Calculated properties

compound, symmetry, theory, magnetic moment [μB per atom]
La3Mg3HfTaO12, Fddd, DFT-r2SCAN, 0.00
ThHfC2, "R-3m, #166", DFT-PBEsol, 0.00
CuAlS2, "Pna2_1, #33", r2SCAN+rVV10, 0.00
SrTh2N3, P-3m1, DFT-r2SCAN, 0.00
FeSb3, "Im-3, #204", DFT-r2SCAN, 0.00
scheelite SrWO4, -, HSEsol, 0.00
Hf4SbO6(AsO4)3, "Cm, #8", DFT-r2SCAN, 0.00
Lu2SiO4(SO4), "I-4m2, #119", DFT-r2SCAN, 0.00
MgBe2N2, "P-3m1, #164", r2SCAN+rVV10, 0.00
Zr2GeAsS4, "P-3m1, #164", DFT-HSE06, 0.00
V3ON3, I-4, DFT-r2SCAN, 0.00
MgMn4N5, R-3m, DFT-r2SCAN, 0.00
PbI2, P63/mmc, HSE06+D3, 0.00
AuInO2, C2/m, DFT-r2SCAN, 0.00
Ni11O10, "P-3m1, #164", DFT-r2SCAN, 0.00
Ca2LaAl3Sn2O12, "I4_1/acd, #142", r2SCAN+rVV10, 0.00